triclinic Cu₂Ti₃VP₆O₂₄ (space group P1) | r2SCAN+U | ⟨V_Bader⟩(Cu): 13.3 Å³ | ⟨V_Bader⟩(Ti): 6.7 Å³ | ⟨V_Bader⟩(V): 7.7 Å³ | ⟨V_Bader⟩(P): 2.8 Å³ | ⟨V_Bader⟩(O): 15.3 Å³
Ba3Ti2O7 (space group Fmm2) | r²SCAN | ⟨V_Bader⟩(Ba): 22.3 Å³ | ⟨V_Bader⟩(Ti): 7.0 Å³ | ⟨V_Bader⟩(O): 13.1 Å³